{"compound": "orthorhombic Ga2Se2Te", "space_group": "Immm, no. 71", "method": "r2SCAN+SOC", "remark": "doubtful", "electronic density of states near the Fermi level (within about 0.2 eV) [states/eV per atom]": 0.284}
{"compound": "tetragonal ZrTaSi", "space_group": "P4/nmm, no. 129", "method": "DFT-r2SCAN", "electronic density of states near the Fermi level (within about 0.2 eV) [states/eV per atom]": 0.405, "direction-averaged Drude plasma frequency [eV]": 4.210, "intraband plasma energy for polarisation parallel to the basal plane [eV]": 4.777, "intraband plasma frequency ω_p (E ∥ c) [eV]": 2.741, "ρ_0λ averaged over transport directions [10⁻¹⁶ Ω m²]": 16.84, "basal-plane resistivity scaling figure of merit (ρ_0λ) [10⁻¹⁶ Ω m²]": 13.71}
{"compound": "rhombohedral Sn3Si4C3", "space_group": "R3m, no. 160", "system": "+1% biaxial strain in the (0001) plane", "method": "DFT-PBEsol", "remark": "doubtful", "electronic density of states near the Fermi level (within about 0.2 eV) [states/eV per atom]": 0.211, "ΔE vs. the undeformed cell [meV/atom]": 1.713}
{"compound": "AuSn", "space_group": "Cmcm", "method": "DFT-r2SCAN", "electronic density of states near the Fermi level (within about 0.2 eV) [states/eV per atom]": 0.430, "average Fermi velocity [10⁵ m/s]": 10.92, "direction-averaged Drude plasma frequency [eV]": 8.863, "ρ_0λ averaged over transport directions [10⁻¹⁶ Ω m²]": 8.151, "ΔE (vs. P63/mmc phase) [meV/atom]": 50.82}
{"compound": "TiPtCuZn", "space_group": "I-4m2", "method": "DFT-HSE06", "electronic density of states near the Fermi level (within about 0.2 eV) [states/eV per atom]": 0.579, "average Fermi velocity [10⁵ m/s]": 4.162}
{"compound": "tetragonal SrZnSi", "space_group": "I41md, no. 109", "method": "rSCAN", "electronic density of states near the Fermi level (within about 0.2 eV) [states/eV per atom]": 0.422}
{"compound": "cubic Ta3Hg", "space_group": "Pm-3n, no. 223", "method": "LDA+SOC", "electronic density of states near the Fermi level (within about 0.2 eV) [states/eV per atom]": 1.390}
{"compound": "cubic ZrPdCuSn", "space_group": "F-43m, no. 216", "method": "DFT-PBEsol", "electronic density of states near the Fermi level (within about 0.2 eV) [states/eV per atom]": 0.357, "average Fermi velocity [10⁵ m/s]": 6.370}
{"compound": "ε-FeSi-type nickel monosilicide", "system": "+1.2% uniaxial strain along [001]", "method": "DFT-HSE06", "electronic density of states near the Fermi level (within about 0.2 eV) [states/eV per atom]": 0.233, "ΔE vs. the undeformed cell [meV/atom]": 0.159, "applied uniaxial stress (σ > 0 for tension) [GPa]": -0.115}
{"compound": "trigonal LaMgNi2Ga2", "space_group": "P-3m1, no. 164", "system": "at 6 GPa", "method": "r2SCAN+rVV10", "electronic density of states near the Fermi level (within about 0.2 eV) [states/eV per atom]": 0.539}
{"compound": "TiNb4", "space_group": "R-3m", "method": "DFT (LDA)", "electronic density of states near the Fermi level (within about 0.2 eV) [states/eV per atom]": 1.519}
{"compound": "tetragonal RhCu2Zn3", "space_group": "P4/mmm, no. 123", "method": "r2SCAN+rVV10", "electronic density of states near the Fermi level (within about 0.2 eV) [states/eV per atom]": 0.279}
{"compound": "YB", "space_group": "Cmcm", "method": "DFT-HSE06", "electronic density of states near the Fermi level (within about 0.2 eV) [states/eV per atom]": 0.478, "average Fermi velocity [10⁵ m/s]": 5.147}
{"compound": "trigonal PtCu2Al2", "space_group": "P3m1, no. 156", "method": "WC", "electronic density of states near the Fermi level (within about 0.2 eV) [states/eV per atom]": 0.320}
{"compound": "orthorhombic V2Rh3", "space_group": "Immm, no. 71", "system": "at 8 GPa", "method": "vdW-DF-cx", "electronic density of states near the Fermi level (within about 0.2 eV) [states/eV per atom]": 1.038}
{"compound": "VGa", "space_group": "Cmcm", "system": "+1.5% biaxial strain in the (001) plane", "method": "DFT-r2SCAN", "electronic density of states near the Fermi level (within about 0.2 eV) [states/eV per atom]": 0.510, "average Fermi velocity [10⁵ m/s]": 2.956, "ΔE vs. the undeformed cell [meV/atom]": 4.061, "mean biaxial stress (tension positive) [GPa]": 2.976}